First-principles data

We ran HSE12s on orthorhombic In1 O7 Sc1 Si2 [Imma] (under biaxial strain of -2% in the (001) plane) and found that its theoretical E_g^dir is 5.704 eV. We ran B3PW91 on alpha-SrSiO3 [C2/c] (+2.4% uniaxial strain along [010], other dimensions held) and found that its theoretical bandgap energy is 6.65 eV. When tetragonal hafnium orthosilicate (HfSiO4) [P-4m2] is calculated with DFT-LDA, the theoretical bandgap energy is 2.42 eV. As measured, HfSiO4 (amorphous) has a band gap of 6.0 eV. When tetragonal Cu2 S5 Sc2 [P42/m] is calculated with HSEsol, the density of electronic states g(E) within roughly 0.4 eV on either side of the Fermi level is 0.225 states/eV per atom. When orthorhombic ordered ScMn2Si0.5Ge0.5C [Amm2] is calculated with DFT (r2SCAN), the volume per atom is 13.1 Å3/atom. When Sc4CoZnAlGa [R3m] is calculated with DFT (PBEsol), the net spin moment is 0.07 μ_B/atom. We ran WC on rhombohedral In1 Mg2 O6 V1 [R3] and found that its formation energy per atom is -2.40 eV/atom. We ran DFT (r2SCAN) on rhombohedral Ag7 F31 Zr6 [R-3] and found that its conduction-band effective mass is 0.75 m0. When monoclinic C14H8O2 [P21/c] (external pressure of 1 GPa) is calculated with MS1, the conduction-band effective mass is 2.75 m0. When Co2PtCu [P4mm] is calculated with PET-OMat-S (machine-learned potential), the polycrystalline shear modulus in the Voigt-Reuss-Hill approximation is 82.13 GPa, the Young's modulus (Voigt–Reuss–Hill average) is 214.6 GPa, the C11 is 319.6 GPa, the C12 is 102.5 GPa, the C13 is 152.9 GPa and the C33 is 218.7 GPa. We ran GW (G0W0@HSE06) on orthorhombic indium sesquioxide (In2O3) [Cmc21] (under biaxial strain of +1.5% in the (001) plane) and found that its theoretical E_g^dir is 3.384 eV. Experimentally, unstrained In2O3 (cubic bixbyite, Ia-3) has an optical gap of 3.75 eV. When orthorhombic S1 Se1 Sn3 Te1 [Imm2] is calculated with BLYP, the theoretical bandgap energy is 0.27 eV. We ran MS-PBEl on cubic Cu1 In1 Pd4 [F-43m] (in the unit cell of Ni4CuIn) and found that its density of electronic states g(E) within roughly 0.2 eV on either side of the Fermi level is 0.387 states/eV per atom. We ran PET-OMat-S (machine-learned potential) on trigonal Bi2 N2 Pb3 Sr3 [P-3m1] and found that its volume per atom is 28.8 Å3/atom. We ran PET-OMat-S (machine-learned potential) on tetragonal Co4 Rh1 [I4/m] and found that its C44 is 126.3 GPa, its Poisson's ratio from the Hill-averaged bulk and shear moduli is 0.255, its speed of sound (longitudinal, polycrystalline) is 5.124 km/s, its transverse acoustic velocity v_T in polycrystalline form is 2.937 km/s and its Debye temperature from elastic wave velocities is 428.3 K. We ran WC on Ti2PtNiSi2 [R3m] and found that its theoretical E_g^dir is 1.244 eV. When tetragonal Ag1 Cu1 Ge1 Hg1 Te4 [I-4] (+1.6% uniaxial deformation along [110]) is calculated with DFT (PBEsol), the volume per atom is 29.7 Å3/atom. We ran DFT (PBEsol) on monoclinic Ca2 Ge1 S4 [P21/m] and found that its theoretical E_g^dir is 2.042 eV. When tetragonal I1 La2 O4 Yb1 [P4/mmm] is calculated with optPBE-vdW, the volume per atom is 20.4 Å3/atom. When tetragonal La2 Ni3 Sb4 Zn1 [P-4m2] (-1% uniaxial deformation along [110]) is calculated with PET-OMat-S (machine-learned potential), the E_strained − E_unstrained is 0.496 meV atom⁻¹ and the uniaxial stress σ (positive in tension) is -0.757 GPa. When tetragonal Bi3 Hg4 Rb1 [P4/mmm] is calculated with SevenNet-l3i5 (machine-learned potential) (remark: without LO-TO splitting), the highest phonon wavenumber at q = 0 (without LO–TO splitting) is 89 cm^-1. We ran DFT (PBEsol) on orthorhombic Al5 Nb1 Ti6 [Cmmm] (under biaxial strain of +1.6% in the (010) plane) and found that its volume per atom is 16.3 Å3/atom. We ran DFT (r2SCAN) on tetragonal Au1 Ni2 Zn1 [P4/mmm] and found that its lowest optical-branch frequency at the BZ center (negative for an imaginary mode) is 116.8 cm^-1. We ran DFT (r2SCAN) on tetragonal Hf5 Ni3 [P4/mmm] (in the unit cell of Ti5Ni3) and found that its theoretical bandgap energy is 0.00 eV.